First-principles data

Within PBEsol+D3(BJ), a (0 1 0) slab of InGa2P2As in Imm2 (4.0 Å thick) is found to have an electron affinity of 3.77 eV.